Simulation summary

NaCu2VS4 (P-42m), +2.4% uniaxial strain along [110] by DFT-PBEsol -> effective mass of electrons 2.70 mₑ
Cu2ZnGeS4 (Aem2) by DFT-PBEsol -> effective mass of electrons 0.12 mₑ